Simulation summary

Crystal  Space group  System  lab value  Theory  Computed energy gap [eV]
Au<sub>2</sub>LaMgZn<sub>2</sub>  P-3m1  (11-20) slab, d<sub>slab</sub> = 6.7 Å  -  vdW-DF3-opt1  0.0
GaH<sub>2</sub>K  Cmcm  (001) slab, d<sub>slab</sub> = 13.5 Å  -  HISS  0.4
SrCuZnGe2  P4/nmm  (100) surface, 8.6 Å film  -  DFT-r2SCAN  0.0
Hf<sub>2</sub>S<sub>3</sub>Se<sub>3</sub>Ta  R3  two-dimensional crystal, thickness of 2 layers  -  HSE06+D3(BJ)  0.0
In<sub>2</sub>S<sub>4</sub>Te  I4/m  (100) slab, d<sub>slab</sub> = 10.9 Å  -  HISS+SOC  2.8
ZrTiV3Ir  R3m  -  -  DFT-HSE06  0.0
LaPt  -  (110) film, about 13 Å thick, with Sc for the outermost La  -  HISS  0.0
NaSbSe<sub>2</sub>  C2/m  -  NaSbSe2 (Fm-3m): band gap 1.3 eV (298 K, approximate)  LAK  1.1